Simulation summary

ZrSi5N8 (space group I-4) was studied in PBE (remark: doubtful: the cell is unstable against strain in DFT), where its elastic tensor component C11 equals 220.3 GPa, its elastic tensor component C12 equals 289.9 GPa, its elastic tensor component C13 equals 173.8 GPa, its elastic tensor component C33 equals 254.2 GPa and its elastic tensor component C44 equals 112.4 GPa.